r2SCAN predicts that MnP₄ in Cc, monoclinic has an electron effective mass m* of 2.70 m_0. r2SCAN predicts that Al₂Ni₉W in P4/mmm, tetragonal has an average W Bader charge of 0.86 e, an average Ni Bader charge of -0.54 e and an average Al Bader charge of 2.00 e. HSE06 gives Rb2GaCrF6 in Fm-3m a maximum magnitude of the atomic-sphere moment μ(Cr) of 2.45 μB. r2SCAN gives F₈GeRa₂ in C2/m, monoclinic an effective mass of electrons at an angle of 11° to the crystallographic a axis of 0.50 m_0, an electron m* (∥ b) of 0.51 m_0 and an electron effective mass at 11° from the normal to the ab plane of 0.53 m_0.